Computed values

transition-state theory on optB88-vdW//r²SCAN+rVV10 run on methylated a-SiO₂ representing SiOCH, with surface densities of 2.8 nm⁻² for Si-CH₃ and 1.4 nm⁻² for OH, NH3 adsorbed on a full inhibitor layer of acetic acid (bound by AcOH + OH* → C2H3O2* + H2O; 0.7 per nm²), cell footprint 1.45 nm², gas pressure set to 10 Pa (remark: r2SCAN+rVV10 missed its lab check on layers' densities and losses; one patch of a glass that a learned potential made; the slab may have a lower form) finished: log10 of the equilibrium fractional coverage by the intact molecule at 250 °C, ignoring reactions = -9.7
transition-state theory on rev-vdW-DF2//r²SCAN+rVV10 run on clean (111) surface of copper, tetrakis(dimethylamido)hafnium adsorbed on a full inhibitor layer of butyl(dimethylamino)dimethylsilane (bound by SiMe2(nBu)(NMe2) → SiC8H20N* + ½ H2; 1.3 per nm²), less one molecule per cell,, cell footprint 1.48 nm², gas pressure set to 10 Pa (remark: not checked against measurements; with estimated vibrations) finished: log10 of the equilibrium fractional coverage by the intact molecule at 250 °C, ignoring reactions = -9.0
transition-state theory on optB88-vdW//r²SCAN+rVV10 run on amorphous Al₂O₃ with 7.2 OH per 100 Å² of surface, H2 adsorbed on a full inhibitor layer of ethanethiol (bound by EtSH + OH* → C2H5S* + H2O; 4.5 per nm²), cell footprint 1.11 nm², gas pressure set to 10 Pa (remark: r2SCAN+rVV10 missed its lab check on layers' densities and losses; one patch of a glass that a learned potential made; the slab has a lower form) finished: log10 of the equilibrium fractional coverage by the intact molecule at 250 °C, ignoring reactions = -7.7
transition-state theory on r²SCAN+rVV10 run on clean (0001) surface of ruthenium, tetrakis(dimethylamido)titanium adsorbed on a full inhibitor layer of aniline (bound by aniline → C6H6N* + ½ H2; 1.9 per nm²), less one molecule per cell,, cell footprint 1.57 nm², gas pressure set to 10 Pa (remark: not checked against measurements; with estimated vibrations) finished: log10 of the equilibrium fractional coverage by the intact molecule at 250 °C, ignoring reactions = 0.0